r2SCAN meta-GGA gives ZnAlCrS4 [P3m1, No. 156] a ΔHf of -1.02 eV per atom.

r²SCAN+U predicts that Ti2SiO5 [I41/amd, No. 141] has a ΔHf of -3.16 eV per atom.